DFT results

tetragonal Sc₃SnO (No. 127), (100) slab, 12.3 Å thick film | r²SCAN | density of states within about 0.2 eV of the Fermi energy 0.901 states/eV per atom
rhombohedral Sr₂TeBr₂ (No. 166), nanosheet, 3-layer slab | optB88-vdW | IP 6.04 eV
monoclinic MgCd₂S₂Se (No. 8), point defect Vac_{Cd}[0] (site 4 of 4), 36-atom simulation cell, with respect to the elemental phases | GGA-PBEsol | ΔE_f 3.51 eV
TiCu2Al (P63/mmc), Pt substituting for Cu, 1 in 16 | MS-PBEl | density of states within about 0.4 eV of the Fermi energy 0.444 states/eV per atom